Simulation summary

Calculations on the (110) CsUAgSe$_3$ surface (#63) (thickness t = 8.1 Å) with GGA-PBEsol yield a density of states within about 0.2 eV of the Fermi level of 0.973 states/eV per atom, a spin polarisation near the Fermi level of 100 % and a largest spin moment on one atom of 1.875 μB. With LDA, we obtain for the (111) Sc$_6$Sn$_2$N surface (#225) (thickness t = 20.5 Å) a density of states within about 0.2 eV of the Fermi level of 1.179 states/eV per atom. With GGA-PBEsol, we obtain for NiCu$_2$ (#164) a density of states within about 0.2 eV of the Fermi level of 0.590 states/eV per atom and a mean Fermi velocity of 4.778 10⁵ m/s. With MS-PBEl, we obtain for the (110) InSn$_2$Te$_4$ surface (#122) (thickness t = 7.4 Å) a density of states within about 0.2 eV of the Fermi level of 0.384 states/eV per atom. Calculations on the (001) ZrTiSb$_2$ surface (#4) (thickness t = 11.0 Å) with MS-PBEl yield a density of states within about 0.2 eV of the Fermi level of 0.577 states/eV per atom. Calculations on the (100) PtCuAl$_4$ surface (#12) (thickness t = 6.7 Å) with HSE yield a density of states within about 0.2 eV of the Fermi level of 0.454 states/eV per atom. With LDA, we obtain for the (100) YCu$_2$Si$_2$ surface (#139) (thickness t = 3.9 Å) a density of states within about 0.2 eV of the Fermi level of 0.382 states/eV per atom. Calculations on the (010) Ti$_2$TaAl$_3$ surface (#65) (thickness t = 5.9 Å) with r²SCAN yield a density of states within about 0.2 eV of the Fermi level of 0.924 states/eV per atom. With HSE, we obtain for the (100) surface of CaTiIr2Ge (I-4m2) (4.0 Å film) a density of states within about 0.2 eV of the Fermi level of 0.544 states/eV per atom. With r²SCAN, we obtain for a (100) film of Sc2Au2Zn3 (about 9 Å thick (on the ordered crystal's own axes), with Cu for the outermost Au) a density of states within about 0.2 eV of the Fermi level of 0.664 states/eV per atom. Calculations on the (11-20) SrLaCu$_2$As$_2$ surface (#164) (thickness t = 8.3 Å) with SG4 (remark: doubtful: the average over energy may be far from the value at the Fermi level itself, and can even change the other way) yield a density of states within about 0.2 eV of the Fermi level of 0.383 states/eV per atom. With LDA, we obtain for the (0001) Ca$_2$Mg$_4$Zn surface (#166) (thickness t = 14.8 Å) a density of states within about 0.2 eV of the Fermi level of 0.699 states/eV per atom. With GGA-PBEsol, we obtain for the (100) surface of Cu2Sb-type MnAlGe (P4/nmm) (9.6 Å film) a density of states within about 0.2 eV of the Fermi level of 0.565 states/eV per atom, a spin polarisation near the Fermi level of -13.86 % and a largest spin moment on one atom of 2.524 μB. With r²SCAN, we obtain for the (11-20) surface of Hf2ZrNbN4 (R-3m) (7.9 Å film) a density of states within about 0.2 eV of the Fermi level of 0.474 states/eV per atom. With r2SCAN+D3(BJ), we obtain for a sheet of LaGeI (P-3m1) (2 layers) (remark: doubtful) a density of states within about 0.2 eV of the Fermi level of 0.298 states/eV per atom. With GGA-PBEsol, we obtain for the (100) surface of TaWMo (Fmm2) (4.8 Å film) a density of states within about 0.2 eV of the Fermi level of 1.399 states/eV per atom. Calculations on a (100) film of YIr$_2$P$_2$ (ca. 8 Å thick, in the ordered crystal's own setting, outermost Ir sites occupied by Rh) with GGA-PBEsol yield a density of states within about 0.2 eV of the Fermi level of 0.482 states/eV per atom. Calculations on the (1 0 0) surface of CeFe₂P₂ (I4/mmm, #139) (5.7 Å slab) with r²SCAN yield a density of states within about 0.2 eV of the Fermi level of 1.570 states/eV per atom. Calculations on SrAu$_2$AgAl$_2$ (#164) with HSE12s yield a density of states within about 0.2 eV of the Fermi level of 0.268 states/eV per atom. Calculations on the (100) surface of Sc4TiN4 (I4/m) (7.0 Å film) with WC yield a density of states within about 0.2 eV of the Fermi level of 0.478 states/eV per atom. Calculations on the (100) BaMgAg surface (#139) (thickness t = 11.8 Å) with HSE yield a density of states within about 0.2 eV of the Fermi level of 0.600 states/eV per atom. Calculations on the (001) HfVO$_4$ surface (#14) (thickness t = 9.7 Å) with GGA-PBEsol yield a density of states within about 0.2 eV of the Fermi level of 0.372 states/eV per atom, a spin polarisation near the Fermi level of 100 % and a largest spin moment on one atom of 0.980 μB. Calculations on the (10-10) HfCuZn surface (#189) (thickness t = 17.5 Å) with r²SCAN yield a density of states within about 0.2 eV of the Fermi level of 0.671 states/eV per atom. With r²SCAN, we obtain for a (100) film of Ir2CoNi (about 7 Å thick, with Ru for the outermost Co) a density of states within about 0.2 eV of the Fermi level of 1.071 states/eV per atom, a spin polarisation near the Fermi level of -18.39 % and a largest spin moment on one atom of 1.918 μB.